Calculated properties

amorphous InGaZnO<sub>4</sub> quenched at 3 K/ps, O atom (bonded to 2 In and 2 Ga; 3.97 Å from the defect) at an O vacancy (charge +2; the missing O was bonded to 2 In and 1 Ga; nearest metals In at 2.5 Å, In at 2.6 Å, Ga at 2.6 Å, Ga at 3.2 Å and Zn at 3.2 Å); LAK on r2SCAN geometries (remark: such values missed their lab check; a learned potential made the glass); C_Q(¹⁷O) -1.89 MHz